{"formula": "Pb4CdS5", "sg": "I4/m", "case": "(001) surface, 8.8 Å film", "xc": "DFT (PBEsol)", "surface energy per unit area [J m-2]": 0.3}
{"formula": "TiVGe(001) surface", "sg": "P4/nmm", "case": "t_film = 21.0 Å", "xc": "DFT (PBEsol)", "surface energy per unit area [J m-2]": 2.1}